Computed values

1. HfZr2Se6 [P-31c], +1% biaxial strain in the (0001) plane: DFT (LDA) calculated direct band gap 0.953 eV
2. GaIn7Se5Te3 [P3m1], (0001) in-plane biaxial strain of +1.5%: rev-vdW-DF2 strain-induced change in total energy 2.766 meV per atom, average in-plane normal stress (+ tensile, − compressive) 0.934 GPa
3. Cr3Si-type AlMo3, ε_[111] = -2%, uniaxial: EAM (force field) strain-induced change in total energy 4.637 meV per atom, uniaxial stress (+ tensile, − compressive) -4.432 GPa
4. NpS2 [P4/nmm]: WC net magnetic moment μ 1.19 μ_B/atom
5. BaN2O8Si [C2/m]: SevenNet-0 (machine-learned potential) atomic volume 11.5 Å³/atom
6. GeHf2Si2W [Cmmm]: DFT (LDA) density of states within about 0.2 eV of the Fermi energy 0.550 states/eV per atom
7. GePdTi [P-6m2]: PBEsol+DMFT largest long-lived d-shell local moment in the paramagnetic state 0.247 Bohr magnetons, max. d-shell μ_inst 1.657 Bohr magnetons, quasiparticle mass renormalization 1.237
8. Al5Cu6Ta [Cmmm]: MACE-MPA-0 (machine-learned potential) atomic volume 13.7 Å³/atom
9. tantalum diselenide [Fmm2], +2% biaxial (010) strain at constant perpendicular cell length: optB86b-vdW calculated E_gap 0.00 eV [experiment: unstrained TaSe2 (2H, P63/mmc): band gap 0 eV (a metal, no gap)]
10. AgAlCd2Se4 [I-42m]: PET-MAD-S 1.6+D3(BJ) (machine-learned potential) (remark: without LO-TO splitting) highest optical phonon frequency at Γ 350 cm^-1
11. AgCu3Nb4O12 [P1], pressurized to 5 GPa: DFT-r2SCAN maximum first-shell bond length around oxygen 2.220 Å, relative volume change -2.611 %
12. F2MnS6 [C2/m], spins antiparallel between neighbouring (001) planes: GW (G0W0 from r²SCAN) calculated E_gap 3.12 eV
13. AsAuSr [P63/mmc]: vdW-DF-C09 atomic volume 24.1 Å³/atom
14. C2GaPbZr4 [P-6m2]: SG4 atomic volume 17.4 Å³/atom
15. Y4Ir7Pb6 [Im-3m], +0.5% uniaxial strain along [001]: DFT-r2SCAN ρ 13.96 g cm⁻³, mean NN distance 2.857 Å, shortest bond length from Ir to its first coordination sphere 2.767 Å, maximum first-shell bond length around iridium 3.144 Å, average lateral strain -0.132 %
16. Ag4CaMgS8Si2 [Amm2]: DFT-r2SCAN (remark: doubtful) reciprocal of the direction-averaged inverse hole effective mass 1.520 mₑ